DFT results

Compound & System & Functional & Remark & C_Q(⁷¹Ga) [MHz] & EFG tensor asymmetry \\
\hline
InGaZnO₄ in a low-density amorphous state at 5.24 g/cm³ & Ga atom (neighbours O at 1.84, 1.84 and 1.84 Å; H at 1.65 Å; nearest metal Zn at 2.87 Å; 1.65 Å from the defect) at an O vacancy holding one H (charge -1; as H on metal; the missing O was bonded to 1 In, 1 Ga and 1 Zn; nearest metals Ga at 1.8 Å, Zn at 2.1 Å, In at 2.3 Å, Zn at 2.9 Å and Zn at 3.2 Å) & LAK on r2SCAN geometries & such values missed their lab check; a learned potential made the glass; it may ionize in a larger cell; metals trap two of the electrons, and in HSE06 such forms are almost never as stable as charge +1 & 22.5 & 0.41 \\